DFT results

SiO2(101) (α-cristobalite, 4.9 single silanols/nm²), reaction Ta-O-H* + InMe3 → Ta-O-InMe2* + CH4 (next cycle's ligand exchange; following O-H* + TaCl5 → O-TaCl4* + HCl and then O-TaCl4* + H2O → O-TaCl3(OH)* + HCl and then O-TaCl3(OH)* + H2O → O-TaCl2(OH)2* + HCl and then O-TaCl2(OH)2* + H2O → O-TaCl(OH)3* + HCl and then O-TaCl(OH)3* + H2O → O-Ta(OH)4* + HCl; the grafted Ta is bonded to one O and one OH of the surface), 1.63 nm² cell; r2SCAN+rVV10 (remark: this method missed its lab check on barriers); barrier height ΔE‡ referenced to the adsorbed reactant state: 0.26 eV; energy of the transition state with respect to the infinitely separated reactants: -0.80 eV; reverse barrier from the adsorbed products: 1.44 eV
clean InP(110) surface, etch step *PH2 + *PH → *P + PH3(g) (PH3 forming from PH2 and a neighbouring PH; once the site has reacted with 3 HF), 1.47 nm² cell; HSE06-D3(BJ)//r2SCAN+rVV10 (remark: not checked against measurements; a higher saddle may lie on the way; the initial surface may have a lower form; the reference surface relaxed to a lower form; the saddle covers only a later part of the step); activation energy Ea: 1.24 eV
fully OH- and H-capped GaAs(110), with one OH atop each uppermost Ga and one H atop each uppermost As, etch step *Ga + *OH + HCl(g) → *Ga-Cl + H2O(g) (HCl turning OH into H2O), 1.35 nm² cell; RPBE//r2SCAN+rVV10 (remark: not checked against measurements; a higher saddle may lie on the way; the saddle covers only a later part of the step; the surface is metastable, as it has a lower form); ETS − EIS: 0.26 eV; ETS relative to the separated reactants: -0.05 eV; overall barrier including desorption (largest rise from any state to a later one): 0.26 eV
Ge(111), with one H on each top Ge atom, etch step (*Ge)2GeH2 → the surface without it + GeH2(g) (GeH2 leaving; once the site has reacted with 1 H2), 1.25 nm² cell; r2SCAN+rVV10 (remark: this method missed its lab check on barriers; a lower path may exist; includes the relief of any strain from the step before; no saddle was found); activation barrier: 3.45 eV
amorphous MgAl2O4, reaction Mg-O + HF → Mg-F + H-O of one molecule with one Mg-O bond, at one 1.96 Å bond picked for a low transition state, with the attacked Mg bonded to 5 O, and the leaving O to 2 Al and 1 Mg at angles of 109° and 133° to the bond; r2SCAN+rVV10 (remark: barely checked against measurements; a learned potential made the glass; other bonds change too; probably about 0.2 eV too low, to judge by coupled cluster on molecules; the search is unsure in glasses with a metal; includes the molecule's move from another atom, where it may react more easily; the attacked bond doesn't fully break); activation energy relative to the molecule's lowest-energy state next to the bond: 0.25 eV
Si(100)-2×1 saturated with coadsorbed OH and H (one pair per dimer, all OH on one side of the row), reaction O-H* + O-SiH2(NEt2)* → (O)2SiH2* + HNEt2 (later ligand exchange; following O-H* + SiH2(NEt2)2 → O-SiH2(NEt2)* + HNEt2; the grafted Si is bonded to one O of the surface), 1.18 nm² cell; RPBE//r2SCAN+rVV10 (remark: r2SCAN+rVV10 missed its lab check on barriers; may be largely strain); energy barrier: 0.85 eV; reverse barrier from the adsorbed products: 1.14 eV
non-crystalline La2Hf2O7, reaction Hf-O + H2 → Hf-H + H-O of one molecule with one Hf-O bond, at one 2.15 Å bond picked for a low transition state and for a low product, with the attacked Hf bonded to 6 O, and the leaving O to 2 Hf and 2 La at angles of 90°, 123° and 126° to the bond; r2SCAN+rVV10 (remark: barely checked against measurements; a learned potential made the glass; other bonds change too; probably about 0.2 eV too low, to judge by coupled cluster on molecules; the search is unsure in glasses with a metal); activation energy relative to the molecule's lowest-energy state next to the bond: 0.11 eV
adsorbate-free InN(11-20), reaction AlCl3(g) → AlCl2* + Cl* (dissociative adsorption; AlCl2 goes to the In atom and Cl to the N atom) at two bonded surface atoms (bare In and bare N), 1.40 nm² cell; RPBE//r2SCAN+rVV10 (remark: r2SCAN+rVV10 missed its lab check on barriers; a lower path may exist); forward reaction barrier from the adsorbed state: 3.16 eV; TS energy vs. separated reactants: 0.81 eV; backward reaction barrier: 0.53 eV
non-crystalline La2Si2O7, reaction Si-O + HF → Si-F + H-O of one molecule with one Si-O bond, at one 1.66 Å bond picked as typical, with the attacked Si bonded to 4 O, and the leaving O to 2 Si at an angle of 118° to the bond; r2SCAN+rVV10 (remark: barely checked against measurements; a learned potential made the glass; other bonds change too; probably about 0.2 eV too low, to judge by coupled cluster on molecules; the search is unsure in glasses with a metal; the highest of 2 saddles; includes the molecule's move from another atom, where it may react more easily; the attacked bond doesn't fully break); activation energy relative to the molecule's lowest-energy state next to the bond: 0.53 eV
amorphous ZnSnO3, reaction Zn-O + NH3 → Zn-NH2 + H-O of one molecule with one Zn-O bond, at one 1.92 Å bond picked for a low transition state, with the attacked Zn bonded to 4 O, and the leaving O to 2 Zn and 1 Sn at angles of 123° and 125° to the bond; PBE0-D3(BJ) on r2SCAN+rVV10 geometries (remark: barely checked against measurements; a learned potential made the glass; other bonds change too; probably about 0.2 eV too low, to judge by coupled cluster on molecules; the search is unsure in glasses with a metal; includes the molecule's move from another atom, where it may react more easily; the attacked bond doesn't fully break); activation energy relative to the molecule's lowest-energy state next to the bond: 0.71 eV
otherwise clean Si0.5Ge0.5(001) 2×1 surface, reaction Cl* + H* → HCl(g) (recombinative desorption) at the two atoms of one dimer (Si-Cl and Si-H), 2.46 nm² cell; r2SCAN+rVV10 (remark: this method missed its lab check on barriers; a lower path may exist; one random arrangement of the alloy; the saddle may be that of another motion); reaction barrier: 2.85 eV; reverse barrier from the adsorbed products: 0.05 eV; overall energy barrier including desorption (largest rise from any state to a later one): 2.86 eV
F-covered amorphous HfO2 (6.7 F atoms/nm²), ligand transfer F* + GeCl4 → Cl* + GeFCl3, which hands Cl to a top Hf atom (originally bonded to 5 F and 1 O), 1.19 nm² cell; rev-vdW-DF2//r2SCAN+rVV10 (remark: r2SCAN+rVV10 missed its lab check on barriers; one patch of a glass that a learned potential made; the barrier may be largely the molecule's release from another site; the surface is metastable, as it has a lower form); intrinsic barrier from the adsorbed state: 0.84 eV; ETS relative to the separated reactants: 0.29 eV; reverse barrier from the adsorbed products: 0.34 eV; overall barrier including desorption (largest rise from any state to a later one): 0.93 eV